DFT results

Formula & Case & Method & Remark & Lattice constant a [Å] & Lattice constant c [Å] \\
\hline
Sc-substituted GaN in the layered hexagonal phase, kept flat, with Sc at 41.7% cation-site occupancy & ε$_{xx}$ = ε$_{yy}$ = -3% referred to the wurtzite phase's (0001) plane, one SQS realization, Ga$_{28}$Sc$_{20}$N$_{48}$ & DFT-PBEsol & not checked against measurements & 3.232 & 5.175 \\